Simulation summary

We ran DFT-LDA on Ba₂SnTiO₆ (space group P4mm) (remark: doubtful: it includes the strain energy of another functional's geometry) and found that its E − E(Pmm2) is -7.21 meV/atom. We ran DFT (PBEsol) on Pb₂ZrTiO₆ (space group P4mm) and found that its E − E(Pmm2) is -9.30 meV/atom. We ran DFT (PBE) on BaSrZr₂O₆ (space group Cmmm) and found that its E − E(Pmm2) is -3.67 meV/atom. We ran PET-OMat-S (machine-learned potential) on ordered SnS₀.₅Se₀.₅ (space group P4/mmm) and found that its E − E(Pmm2) is 3.95 meV/atom. We ran DFT (PBE) on Ta2O5 (space group Pbam) and found that its E − E(Pmm2) is 18.76 meV/atom. We ran MACE-MPA-0 (machine-learned potential) on CoFe (space group R-3m) and found that its E − E(Pmm2) is 61.54 meV/atom. We ran DFT (PBE) on K₂TaNbO₆ (space group Fm-3m) (remark: doubtful: it includes the strain energy of another functional's geometry) and found that its E − E(Pmm2) is 2.63 meV/atom. We ran DFT (PBEsol) on Pb2HfTiO6 (space group P4mm) (remark: doubtful: it includes the strain energy of another functional's geometry) and found that its E − E(Pmm2) is -5.49 meV/atom.